Calculated properties

## cubic In2Y6C in Fm-3m, (111) facet, thickness t = 5.6 Å
PBEsol results
E_vac − EF: 3.66 eV

## cubic Cu16AuAg3Hf4 in P-43m
r²SCAN results
ρ_calc: 11.40 g/cm3
average nearest-neighbour interatomic distance: 2.571 Å
lattice parameter along the a axis: 6.897 Å
average distance from Au to its 16 nearest neighbors: 2.891 Å
average distance from Ag to its 16 nearest neighbors: 2.891 Å

## Ca2AuO2Br in R-3m
PBEsol results
remark: without LO-TO splitting
maximum zone-center phonon frequency (no LO-TO splitting): 600 cm^-1

## tetragonal InRu3Sc4 in P4/mmm
r²SCAN+SOC results
average DOS within approximately ±0.4 eV of the Fermi level: 0.499 states/eV per atom

## BeZnTe2 in Pmc21, (010) surface, 14.3 Å film
r²SCAN results
ionization potential: 5.33 eV

## hexagonal FeTaGe in P63mc, (11-20) facet, thickness t = 4.1 Å
HSE06 results
E_vac − EF: 4.21 eV

## monoclinic WTi2 in P21/m, (010) facet, thickness t = 11.2 Å
HSE06 results
calculated bandgap energy: 0.00 eV

## tetragonal Ag2MgSiS4 in I-42m, (100) facet, thickness t = 11.0 Å
PBEsol results
ionization potential: 6.34 eV

## cubic RuYKH6 in F-43m, Y_Ru×, calculated in a cell of 72 atoms
vdW-DF2 results
calculated energy separation between the highest filled and lowest empty states: 0.795 eV

## tetragonal Pd3Pt in I4/mmm, (100) facet, thickness t = 3.9 Å
EAM (force field) results
surface energy: 1.87 J m⁻²

## rhombohedral ordered In0.125Ga0.375Al0.5P in R3m, V_P× (site 8 of 8), calculated in a cell of 48 atoms
HSE06 results
calculated energy separation between the highest filled and lowest empty states: 0.026 eV
maximum site-projected spin moment: 0.111 μ_B

## tetragonal ordered AgIn0.5Ga0.5Te2 in I-42m, V_Te×, calculated in a cell of 32 atoms
r²SCAN results
mean radial displacement of the defect's first coordination shell (positive outward): -0.442 Å
greatest distance moved by any host atom: 0.928 Å

## Y3Pd2Sn3 in P-62m, (10-10) surface, 13.1 Å film
HSE06 results
calculated bandgap energy: 0.00 eV

## hR24-WB3 in R-3m, C substituting for B, 1 in 24
rMS-RPBEl results
average DOS within approximately ±0.4 eV of the Fermi level: 0.125 states/eV per atom

## tetradymite-type Bi2Te2Se in R-3m, Sc_Bi, substituted fraction x = 1/14
PBEsol results
remark: doubtful: it includes the strain energy of another functional's geometry
energy of substitution: -2.50 eV

## orthorhombic V4C2Si in Cmcm, v_C×, calculated in a cell of 42 atoms
HSE06 results
average DOS within approximately ±0.4 eV of the Fermi level: 0.420 states/eV per atom